Bi2FeAlO6 (P4/mmm) by vdW-DF2 (remark: doubtful: it includes the strain energy of another functional's geometry) => ΔHf -1.70 eV per atom
Sr2ZnPSb (Cmc21), at 4 GPa by HSE12 => calculated bandgap 0.98 eV
Cu3ClI2 (Imm2) by LDA (VWN) => calculated bandgap 0.78 eV
O'3-NaNiO2 (C2/m) by r2SCAN => shortest Na–neighbor distance in the first coordination shell 2.304 Å, largest Na–ligand distance in the first coordination shell 2.341 Å
Y2Pd12BiSb (I4/mmm) by PBEsol => volume per atom 16.5 Å³ per atom
Zr4O2SbS (P-6m2) by vdW-DF => ΔHf -1.68 eV per atom
GaIn2N3 (Imm2) by B3LYP => calculated min. direct gap 1.397 eV, median optical transition energy 7.002 eV
YSe2 (P4/nmm) by r²SCAN-L => calculated bandgap 0.00 eV
Pd3Ag2Bi (Cmmm) by revTPSS (remark: doubtful: it includes the strain energy of another functional's geometry) => ΔHf -0.15 eV per atom
stibivanite (Sb2VO5) (C2/c), spins alternating (001) planes by LAK (remark: doubtful: it includes the strain energy of another functional's geometry) => relative energy vs. FM start 0.17 meV per V atom
AuS2I (C222_1) by PET-OMat-S+D3(BJ) (machine-learned potential) => ΔHf -0.15 eV per atom
Mg2TiO4 (I4/mmm) by WC => calculated min. direct gap 2.034 eV